the gas-phase protolysis PtCl2(CO)2 + N2H4 → Pt(NH2NH)Cl(CO)2 + HCl / CCSD(T)//ωB97X-D3(BJ) (remark: the same calculation in ωB97M-V missed its lab check on transition metals' reaction enthalpies) / enthalpy of reaction at 298 K 47.7 kJ mol⁻¹
gas-phase reaction Co(iPr-amd)2 → Co(iPr-amd) + iPr-amd, iPr-amd: N,N'-diisopropylacetamidinate / ωB97M-V//PBE0-D3(BJ) (remark: not checked against measurements) / reaction enthalpy at 298 K 412.8 kJ mol⁻¹
the gas-phase oxidative addition PtCl2(CO)2 + SiH4 → PtH(SiH3)Cl2(CO)2 / PBE0-D3(BJ)//ωB97X-D3(BJ) (remark: the same calculation in ωB97M-V missed its lab check on transition metals' reaction enthalpies) / enthalpy of reaction at 298 K 29.3 kJ mol⁻¹
exchange reaction HfI₄(g) + Al(CH₃)₂Cl(g) → HfClI₃(g) + Al(CH₃)₂I(g) / PBE0-D3(BJ)//ωB97X-D3(BJ) (remark: not checked against measurements) / enthalpy of reaction at 298 K -2.9 kJ mol⁻¹
the gas-phase reaction Ti(OMe)4 + NH3 → Ti(NH2)(OMe)3 + MeOH / ωB97M-V//PBE0-D3(BJ) in PySCF (remark: not checked against measurements) / reaction enthalpy at 298 K 63.6 kJ mol⁻¹
the gas-phase reaction Ta(NtBu)(NEtMe)3 → Ta(NtBu)H(NEtMe)2 + MeN=CHMe / ωB97M(2)//PBE0-D3(BJ) (remark: not checked against measurements) / reaction enthalpy at 298 K 167.2 kJ mol⁻¹
bimolecular gas-phase insertion step SiH₂ + RuCl₂(CO)₃ → Ru(SiH₂Cl)Cl(CO)₃ / PW6B95-D3(BJ)//ωB97X-D3(BJ) (remark: the same calculation in ωB97M-V missed its lab check on transition metals' reaction enthalpies) / enthalpy of reaction at 298 K -366.5 kJ mol⁻¹
formation of InF₂ and HF from InF₃ and a free H atom via gas-phase abstraction / PBE0-D3(BJ)//ωB97X-D3(BJ) / enthalpy of reaction at 298 K -143.3 kJ mol⁻¹